We ran MS-B86bl on Bi substituting for Te (site 4 of 6) in CdHgTe2 [P3m1] (1 in 24) (remark: doubtful: it includes the strain energy of another functional's geometry) and found that its substitutional energy is 1.09 eV.
We ran DFT-HSE06 on a neutral Hf-site vacancy (V_Hf) (next to 4 Ag, 2 Cu and 8 Hf) in Hf2AgCu [#99] (32 atoms per supercell) and found that its electronic density of states near the Fermi level (within about 0.4 eV) is 0.465 states/eV per atom.